Calculated properties

Crystal & Symmetry & Case & Theory & Result \\
\hline
AuCuCs₂I₆ & I4/mmm & - & DFT (r2SCAN) & magnetization M 0.00 μ_B/atom \\
TiLiP₂S₆ & C2 & - & r2SCAN+rVV10 & highest magnetic moment on any atom 0.75 μB; magnetization 0.00 T; lowest energy among non-FM spin configurations, referenced to FM -1 meV per magnetic atom \\
ordered Ga₁.₅Al₀.₅O₃ & Cm & - & r2SCANh & magnetization M 0.00 μ_B/atom \\
BeB₂O₄ & C2/c & - & r2SCAN+rVV10 & atomic volume 9.1 Å³/atom \\
ZnBaO₂ & P6₃/mmc & - & DFT (r2SCAN) & ΔH_f -2.06 eV/atom \\
WIr & P4/mmm & - & DFT (r2SCAN) & ΔH_f -0.29 eV/atom \\
Th₂KSe₆ & Immm & - & DFT (r2SCAN) & mass per unit volume 6.20 g/cm3; energy relative to competing phases -16 meV/atom; E_coh per atom 4.80 eV/atom; electronic DOS g(E_F) 0.08 per eV per atom \\
KLiMg2H6 & P-31m & - & hybrid DFT (HSE06) & computed direct gap E_g^dir 4.92 eV; mass per unit volume 1.19 g/cm3; energy relative to competing phases 10 meV/atom \\
Mn₄F₁₁ & P1 & transition: Curie & r2SCAN+U+rVV10 fit to orders, Monte Carlo & Curie temperature from energy mapping 287 K \\
ScMnO₃ & Pnma & - & a test of r2SCAN+U's magnetic order (no splitting calculated) & HSE06 mean altermagnetic band splitting 0.000 eV \\
VLi₂Cl₄ & Imma & - & r2SCAN+rVV10 & ΔH_f -1.96 eV/atom \\
EuLi₂O₂ & P3̄m1 & - & DFT (r2SCAN) & computed bandgap energy 0.00 eV \\
Au₇La₂Sb₃ & C2/m & non-spin-polarized & DFT (r2SCAN) & atomic volume 23.8 Å³/atom \\
B₉O & C2/m & - & DFT (r2SCAN) & ΔH_f -0.51 eV/atom \\
scheelite-type NaTcO4 & I41/a & - & DFT (r2SCAN) & mass per unit volume 3.74 g/cm3; E_coh per atom 4.89 eV/atom \\
Mn4RhBi4 & P63/mmc & - & DFT (r2SCAN) & ΔH_f -0.04 eV/atom \\
AgC₄N₃ & Ima2 & - & r2SCAN+rVV10 & ΔH_f 0.51 eV/atom \\
MnNi₂Cl₆ & P3̄1m & - & r2SCAN+rVV10 & ΔH_f -1.30 eV/atom \\
VMnCu₂S₄ & P4̄2m & - & r2SCANh & band gap calculated with the r2SCANh hybrid functional 1.27 eV; E_g,dir − E_g (r2SCANh) 0.23 eV \\
GaFe₃S₆ & P1 & - & hybrid DFT (HSE06) & computed bandgap energy 1.99 eV \\
Rh₃Li₃O₈ & R3̄m & - & DFT (r2SCAN) & atomic volume 10.6 Å³/atom \\
AlBe₄Ni & F4̄3m & - & DFT (r2SCAN) & magnetization M 0.00 μ_B/atom \\
HgTlCl₃ & Pnma & - & r2SCAN+rVV10 & G 8 GPa; Young's modulus 21 GPa \\
WCl3 & Pm-3m & - & r2SCAN+rVV10 & atomic volume 28.0 Å³/atom \\